| crystal | space group | case | theory | distance from titanium to the furthest atom in its first coordination sphere [Å] | ⟨ε_⊥⟩ [%] |
|---|---|---|---|---|---|
| HfZrTi₂O₈ | Pm, monoclinic | -0.75% [010] uniaxial strain | PBEsol | 1.984 | 0.113 |